Simulation summary

[PBEsol ΔSCF on r²SCAN+rVV10 geometries] HfO₂(001) (monoclinic, hydroxylated, bridging OH at 7.6 nm⁻²), surface Hf atom (bonded to 6 O, and to O of the adsorbate; 1.1 Å below the adsorbate-free surface's top heavy atom) beside intact adsorbed iPrOH, coverage 0.95 per nm² (remark: its lab check passed, but had no case like this; its calibration, in a metal, may not carry over; less sure for a transition metal in a compound): Hf 4f7/2 core ionization energy (relative to the vacuum level of the surface with no adsorbate, calibrated using one experimental peak) = 21.05 eV